DFT results

When Al in Fm-3m (in tension along [111], other stresses relaxed) is calculated with r2SCAN, the volume change at 1% tensile strain is 0.5 %, the volume change at 2.5% tensile strain is 1.2 %, the volume change at 5% tensile strain is 2.5 %, the volume change at 7.5% tensile strain is 4.1 %, the volume change at 10% tensile strain is 5.7 % and the volume change at 12.5% tensile strain is 7.5 %.
We ran RPBE on PBEsol geometries on substitutional Zn on the Cu site at the 1/2⟨110⟩ edge dislocation in Cu (copper) in Fm-3m (Burgers vector 1/2⟨110⟩, line along ⟨112⟩, glide plane (111), one defect per 8.7 Å of line) (remark: the same calculation in r2SCAN missed its lab check) and found that its dislocation binding energy Eb (Eb > 0 means attraction) is 0.08 eV.